Crystal	System	Functional	Remark	Result
SiOCH, modeled as methylated amorphous SiO<sub>2</sub> with 2.8 Si-CH<sub>3</sub> and 1.4 OH per nm²	reaction C-H* + RuO4 → C-(RuO4·H)* at a full inhibitor layer of octylphosphonic acid (bound by OctPO3H2 + OH* → PC8H18O3* + H2O; 0.7 per nm²), surface cell area 1.45 nm²	r²SCAN+rVV10	an unconfirmed saddle; one patch of a glass that a learned potential made; the slab may have a lower form	transition-state Bader charge of the reacting C atom -0.79 e; transition-state Bader charge of the reacting H atom 0.44 e
a-InZnO (In:Zn = 1:3)	O atom (neighbours Zn at 1.91 Å (which has 4 O), Zn at 2.06 Å (5 O), Zn at 2.08 Å (4 O), In at 2.15 Å (5 O)), pristine, quenched model 1	LAK ΔSCF on r²SCAN geometries	not checked against measurements; a learned potential made the glass	O 1s core-level shift (CLS) from the mean O binding energy in the pristine film -0.30 eV
gaseous SiFCl	name: chlorofluorosilylene	PBE0-D3(BJ)//ωB97X-D3(BJ)	not checked against measurements	EA_v 0.68 eV; vertical photodetachment energy of the anion 1.13 eV
InGaZnO<sub>4</sub> (amorphous, quench rate = 3 K/ps)	O atom (bonded to 1 In, 1 Ga and 1 Zn; 3.00 Å from the defect) at an O vacancy (charge +2; the missing O was bonded to 2 In and 1 Ga; nearest metals In at 2.5 Å, In at 2.6 Å, Ga at 2.6 Å, Ga at 3.2 Å and Zn at 3.2 Å)	HSE06 on r²SCAN geometries	such values missed their lab check; a learned potential made the glass	nuclear quadrupole coupling constant C_Q of ¹⁷O 6.31 MHz
AlN(10-10), with one NH2 on each top Al and one H on each top N	band of the rock of CH3 bonded to C (mixed with the C-C stretch of CH3 bonded to C; N-C stretch of CH2 bonded to C and N; the 2nd highest in wavenumber of 3 such; 3 modes per cell) at the reacting site after the step N-H* + Hf(NEtMe)4 → N-Hf(NEtMe)3* + HNEtMe, 0.9 nm² cell	rev-vdW-DF2	the product may have lower forms	intensity-weighted centroid of the harmonic frequencies 863 cm^-1
reaction 6 AlH3(N(CH3)3)(g) + 4 Ti(CH3)Cl3(g) → TiAl2(s) + 3 TiCl4(g) + 4 AlH2(CH3)(g) + 6 N(CH3)3(g) + 5 H2(g)	-	ωB97M(2) with measured sublimation enthalpies and rev-vdW-DF2's formation energy of the solid	the same calculation in ωB97M-V missed its lab check	ΔH(298 K) of reaction 2.61 eV
rutile TiO<sub>2</sub> with 2 Sc_Ti and 1 V_O per 8-f.u. cell	most stable of the arrangements considered, (110) epilayer, -2% equibiaxial strain, symmetry Imm2	DFT (PBEsol)	not checked against measurements; for one orientation of the dopants	strain energy referenced to the fully relaxed, stress-free cell 38.6 meV per formula unit; average biaxial stress (+ tensile, − compressive) -9.3 GPa
CNH(ads) → NH(ads) + C(ads) on Ir(111)	-	harmonic transition-state theory on r²SCAN+rVV10//rev-vdW-DF2	the same calculation in rev-vdW-DF2 missed its lab check on barriers	log10 of the rate constant of the forward reaction in s⁻¹ at 200 °C -7.0; log10 of the rate constant of the forward reaction in s⁻¹ at 300 °C -3.9; log10 of the rate constant of the forward reaction in s⁻¹ at 400 °C -1.7; log10 of the reverse reaction rate per site in s⁻¹ at unit coverages and 300 °C -5.6
a-GaZnO (Ga:Zn = 5:1)	O atom (bonded to 3 Ga; to 4 Ga without the defect; 3.34 Å from the defect) at an O vacancy holding one H (charge +1; as H on metal; the missing O was bonded to 2 Ga and 1 Zn; nearest metals Ga at 1.9 Å, Ga at 2.0 Å, Ga at 3.2 Å, Ga at 3.3 Å and Zn at 3.5 Å)	DFT (r2SCAN)	such values missed their lab check; a learned potential made the glass	nuclear quadrupole coupling constant C_Q of ¹⁷O -3.26 MHz; EFG tensor asymmetry 0.74
rutile stannic oxide	H<sub>i</sub>–In<sub>Sn</sub> center, lowest-energy configuration for each charge state	DD-r²SCAN	the supercell may bias an open shell's anisotropy; not checked against measurements	min eig(P<sub>ij</sub>), elastic dipole tensor, q = +1, E<sub>F</sub> − E<sub>VBM</sub> = 0 (positive for expansion) 1.1 eV; middle eigenvalue of the elastic dipole tensor, charge state +1, E<sub>F</sub> at the valence band maximum (positive for lattice expansion) 10.8 eV; largest elastic dipole eigenvalue at charge +1, Fermi energy at the valence-band maximum (positive if the lattice expands) 18.8 eV
bond scission in a free Mo(CO)5(N2) molecule to form Mo(CO)5 and N2	-	ωB97M-V//ωB97X-D3(BJ)	not checked against measurements	bond dissociation energy (BDE) at 0 K 0.77 eV
dissociative attachment process e + MoCl<sub>4</sub>I → I⁻ + MoCl<sub>4</sub> in the gas phase	-	r²SCAN-D4//ωB97X-D3(BJ)	not checked against measurements	0 K thermochemical threshold energy -2.16 eV